Q: What does SOGGA give for Al<sub>8</sub>IrNi<sub>2</sub>Rh<sub>4</sub>Ru (#44) (remark: doubtful: it includes the strain energy of another functional's geometry)?
A: The formation energy referenced to the Amm2 phases of RuRh<sub>2</sub>NiAl<sub>4</sub> and IrRh<sub>2</sub>NiAl<sub>4</sub> is 2.101 meV/atom.